* Fe7Ir in #139: BEEF-vdW net magnetic moment 2.33 μB per atom
* BaIrGeO6 (11-20) in #149, 10.2 Å thick film: LDA (remark: not the ground state) net magnetic moment 0.14 μB per atom
* MnAsSe4 in #2: HSE06 net magnetic moment 0.40 μB per atom
* ZrCo2Al in Fm-3m, (110) surface, 10.6 Å film: PBEsol net magnetic moment 0.00 μB per atom
* FePt2 (10-10) in #189, 6.4 Å thick film: r2SCAN+rVV10 net magnetic moment 1.39 μB per atom
* MnCoSe2 in P-4m2, sheet, 4 layers: LDA (remark: doubtful) net magnetic moment 0.25 μB per atom
* MnPtSe4 in #12: sX-LDA (remark: not the ground state) net magnetic moment 0.51 μB per atom
* PuSb2 in Cmce: PBEsol net magnetic moment 1.68 μB per atom
* YRu2GeSi, (100) film, ≈8 Å thick, Ru → Co substitution at the outermost Ru sites: SOGGA net magnetic moment 0.08 μB per atom
* VIr2 in #141: LDA net magnetic moment 0.00 μB per atom
* Co4Pt (110) in #87, 12.0 Å thick film: PBEsol net magnetic moment 1.48 μB per atom
* Ca2V3O8 in #12: PBEsol net magnetic moment 0.08 μB per atom
* Ta2MnRu in #123: HSE06 net magnetic moment 0.00 μB per atom
* Fe4Ni in #166: r2SCAN+rVV10 net magnetic moment 2.40 μB per atom [experiment: Fe0.8Ni0.2 (alloy): saturation moment per atom 2.22 μB]
* Ca2CoTeO6 (010) in #14, 5.6 Å thick film: rMS-RPBEl net magnetic moment 0.30 μB per atom
* HfFe2Al in #71: r2SCAN (remark: doubtful: the cells may be in different spin or electronic states, so their differences needn't come from the stated change) net magnetic moment 0.24 μB per atom
* Fe7Ni3 (100) in #12, 12.6 Å thick film: r2SCAN net magnetic moment 2.16 μB per atom
* FGT (Fe3GeTe2) in #194, sheet, 1L: r2SCAN+D3(BJ) net magnetic moment 1.18 μB per atom
* V2Te3 in R-3: HSE06 (remark: not the ground state; doubtful: the cell isn't fully relaxed) net magnetic moment 0.84 μB per atom
* CoI2O6 (100) in #4, 10.8 Å thick film: LDA+U net magnetic moment 0.33 μB per atom
* V2CoNi2Si4 in P3m1, (11-20) surface, 7.5 Å film: r2SCAN+rVV10 net magnetic moment 0.44 μB per atom
* LaCoSb2 in P4/nmm, (100) surface, 6.5 Å film: HSE06 net magnetic moment 0.54 μB per atom
* Sr2FeAuO6 in R-3, (11-20) surface, 5.6 Å film: PBEsol (remark: not the ground state) net magnetic moment 0.30 μB per atom
* FeBi2HfO6 in #14: HSE06 net magnetic moment 0.40 μB per atom
* ZrCr3Mo3P4 in #187: v2-sregTM net magnetic moment 0.29 μB per atom
* Ca2RuRhO6 (110) in #12, 11.9 Å thick film: WC net magnetic moment 0.03 μB per atom
* Ti2Cu3Si (10-10) in #194, 8.4 Å thick film: PBEsol net magnetic moment 0.40 μB per atom
* Hf4CoZn in #123: r2SCAN+rVV10 net magnetic moment 0.14 μB per atom
* Fe3As (111) in #221, 8.3 Å thick film: HSEsol net magnetic moment 2.17 μB per atom
* CoAgCu5 (11-20) in #160, 6.5 Å thick film: r2SCAN net magnetic moment 0.28 μB per atom
* Zn2Cr3O8 (100) in #12, 9.5 Å thick film: rMS-RPBEl net magnetic moment 0.46 μB per atom
* Ba2Fe2OSe2F2 in I4/mmm: HSE06 net magnetic moment 0.89 μB per atom